Calculated properties

formula & symmetry & system & method & remark & result \\
\hline
amorphous Ga-Zn oxide (Ga:Zn = 2:1) & - & O atom (neighbours Ga at 1.83 Å (which has 4 O), Ga at 1.87 Å (4 O), Zn at 1.94 Å (3 O); 2.61 Å from the defect) at interstitial H (charge -1; as H on metal; nearest metals Zn at 1.6 Å, Zn at 1.7 Å, Zn at 2.8 Å, Ga at 3.0 Å and Zn at 3.1 Å) & LAK ΔSCF on r2SCAN geometries & not checked against measurements; a learned potential made the glass; usually not the lowest form at this charge; without the cell's charged background, about 0.2 eV higher per unit of positive charge & O 1s core-level binding energy shift relative to the O average in the defect-free film 0.12 eV \\
BPSG dielectric containing three boron and two phosphorus atoms per 14 silicon atoms (represented by Si28B6P4O75) & - & reaction P=O + H2 → P(H)-OH of one molecule with one P=O bond, at one 1.46 Å bond picked for a low transition state, with the attacked P bonded to O at 1.46, O at 1.55, O at 1.57 and O at 1.57 Å, and the double bond's O to 1 P & rev-vdW-DF2 on r2SCAN+rVV10 geometries & the same calculation in r2SCAN+rVV10 missed its lab check on reaction energies; the glass is a bond-switching model & E(product) − E(empty glass) − E(free molecule) 0.96 eV \\
amorphous mixed oxide of indium, gallium and zinc in the atomic proportions 2:1:1 & - & O atom (bonded to 3 In; 3.26 Å from the defect) at interstitial H (charge +1; as a hydroxyl; nearest metals Ga at 2.3 Å, In at 2.6 Å, In at 2.8 Å, Ga at 3.1 Å and In at 3.2 Å) & r2SCAN & not checked against measurements; a learned potential made the glass; includes a lasting rearrangement of the glass; without the cell's charged background, about 0.2 eV higher per unit of positive charge; with the core hole its sign may differ & initial-state O 1s core-level binding energy shift relative to the O average in the defect-free film -0.22 eV; initial-state contribution to the O 1s binding energy shift, referenced to the same atom with no defect present -0.14 eV \\
Ga,V co-doped antipolar orthorhombic Pbca ZrO2 with 6.25% Ga and 6.25% V on the cation sites & - & 0 GPa, Zr28Ga2V2O64 quasirandom supercell, single configuration & LDA & not checked against measurements & shortest pseudocubic lattice parameter 4.944 Å; middle pseudocubic lattice parameter 5.004 Å; largest of the three pseudocubic cell lengths 5.168 Å \\
Langmuir–Hinshelwood step cyclo[CH(O)CHCHCHCH](a) + O(a) → cyclo[CCHCH(O)CHCH](a) + OH(a) over Ir(100) & - & - & harmonic transition-state theory on rev-vdW-DF2 & this method missed its lab check on barriers; the barrier may be too low, as DFT didn't follow the whole path & log10 of the forward rate constant in s⁻¹ at 200 °C, per site at unit coverages 0.7; log10 of the forward rate constant in s⁻¹ at 300 °C, per site at unit coverages 2.8; log10 of the forward rate constant in s⁻¹ at 400 °C, per site at unit coverages 4.3; log₁₀(k_−1/s⁻¹), reverse step, per site with θ = 1 for each reacting adsorbate, T = 300 °C 4.8 \\
amorphous In-Ga-Zn oxide (In:Ga:Zn = 3:2:1) & - & O atom (bonded to 2 Ga and 1 Zn; 2.95 Å from the defect) at interstitial H (charge +1; as a hydroxyl; nearest metals Ga at 2.5 Å, In at 2.6 Å, In at 2.7 Å, In at 2.8 Å and In at 2.8 Å) & HSE06 on r2SCAN geometries & such values missed their lab check; a learned potential made the glass & C_Q(¹⁷O) 5.29 MHz \\
CH3CH(CH3)OH* → CH3CH(CH3)O* + H* on EtCp-precovered Mo(110) (2.3 EtCp/nm²) & - & slab area 1.75 × 10⁻¹⁴ cm² per cell & rev-vdW-DF2 & this method missed its lab check on clean surfaces' barriers; any barrier to entering the layer is left out & TS energy vs. gas-phase reactant -0.35 eV \\
diamond-cubic germanium & Fd-3m & H_i defect, at the measured lattice, charge 0, spin 1/2, about D3d symmetry, nucleus: Ge with 4 Ge at 2.45 Å, 4.02 Å from the atom with the most spin, mean of 12 alike & DD-PBE0 on HSE06 geometries & this charge is never the stable one; probably depends on the cell's size; the isotropic part lacks core polarization & a_iso(⁷³Ge) -7.79 MHz; anisotropic ⁷³Ge hyperfine coupling constant b (A∥ = a + 2b) 0.03 MHz \\
monoclinic HfO2 & P21/c & Y on Hf's site next to a vacancy of O, on the O site with 3 Hf neighbours at a mean 2.08 Å, net spin 0 μB at charge -1 and 1 μB at charge -2 & HISS & the pair isn't bound at some charges; this method missed its lab check & (−/2−) level relative to the valence band maximum 6.34 eV; (−/2−) level's depth below the conduction band minimum 0.23 eV \\
gallium antimonide-I & - & nearest-neighbor Be_Ga–V_Sb pair, charge 0, Cs symmetry, local vibrational mode: the 2nd highest of 3, mainly a stretch of Sb-Be & HSE06 at r2SCAN's lattice & - & harmonic frequency calculated in the 64-atom host supercell with one k-point 524 1/cm \\
c-silicon & - & nearest-neighbor Bi_Si–Se_Si pair, charge 0, spin 1/2, about C3v symmetry, nucleus: Si with 4 Si at 2.36 to 2.37 Å, 5.81 Å from the atom with the most spin, mean of 6 alike & HSE06 & probably depends on the cell's size & net unpaired spin inside the atomic Voronoi polyhedron 0.008 electrons; atomic s spin population ρ_s (PAW sphere) 0.002 electrons; p-orbital spin population in the atom's PAW sphere 0.001 electrons \\
an O vacancy with added H and OH near the interface of HfO2/SiO2 on Si(001) & - & 0.1 Å into the amorphous SiO2 from interface 1, the upper (001) face of Si against SiO2 & HISS & one site in one model; a metastable level in HSE06; a lower structure may be missing; the same calculation in HSE06 missed its lab check & defect level (+2/+1) above E_V of silicon 0.17 eV \\
β-Si3N4(0001) functionalized with NH2 at 6.0/nm² and NH at 6.0/nm² & - & band of the wag of NH2 bonded to Hf and Si (mixed with the twist of NH2 bonded to Hf and Si; the higher in wavenumber of 2 such; one mode per cell) at the reacting site before the step N-HfCl2(NH2)* + NH3 → N-HfCl(NH2)2* + HCl (earlier: HfCl4 binds at N-H and loses Cl as HCl, then NH3 replaces the grafted group's Cl with NH2, releasing HCl), computational cell 1.5 nm² in area & r2SCAN+rVV10 & such values missed their lab check in r2SCAN+rVV10 & harmonic vibrational frequency 1017 1/cm \\
(CH3)3CNH2(ads) → CH3C(CH2)(CH3)NH2(ads) + H(ads) on Ru(0001) at a PhEt precoverage of 1.3 nm⁻² & - & 1.59 nm² cell, PhEt: ethylbenzene & r2SCAN+rVV10//rev-vdW-DF2 & the same calculation in rev-vdW-DF2 missed its lab check on clean surfaces' barriers & energy barrier for the surface reaction from the adsorbed initial state 0.67 eV \\
cubic Y2O3 & Ia-3 & Mn on Y's site, on the Y site with 6 O neighbours at a mean 2.28 Å, net spin 3 μB at charge +1 and 4 μB at charge 0 & r2SCAN + one-dimensional multiphonon theory with HSE06 coupling & the host also self-traps holes; from an extrapolated curve; such values missed their lab check badly, and real capture can be far faster & hole capture cross section by direct multiphonon emission at room temperature for the defect in charge state 0 2.1e-16 cm² \\
hydroxylated β-Ga2O3(010) (5.8 terminal OH/nm², 5.8 bridging OH/nm²) & - & surface Ga atom (bonded to 3 O, and to 2 F of the adsorbate; 1.5 Å below the adsorbate-free surface's top heavy atom) beside reacted MoF6 (split into F5MoO (with O from the slab, on Ga) and F (on Ga)), surface coverage 0.73 nm⁻² & r2SCAN on r2SCAN+rVV10 geometries & other products may be lower & Ga Bader charge (ground state) 2.00 e; Q_Bader of Ga (final state, incl. core-hole charge) 2.42 e \\